Computed values

Crystal & Space group & Functional & Formation energy [eV per atom] & experiment \\
\hline
orthorhombic ZnSb & Pbca & r2SCAN+rVV10 & -0.1 & formation enthalpy -3.6 kcal/mol (298 K) \\
Al$_{2}$Ca$_{4}$MgO$_{14}$Si$_{3}$ & #1 & r2SCAN+rVV10 & -3.3 & - \\
X2-Sc2SiO5 & C2/c & HSE06 & -3.4 & - \\
GeN$_{4}$SiZn$_{2}$ & #4 & HSE06 & -0.6 & - \\
BaCa2Zn2 & Cmmm & r2SCAN & -0.2 & - \\
CuS$_{2}$Sc & #62 & r2SCAN & -1.5 & - \\
AlGa$_{3}$Sb$_{4}$ & #215 & r2SCAN & -0.2 & - \\
Cd$_{4}$Te$_{5}$Zn & #82 & r2SCAN & -0.6 & - \\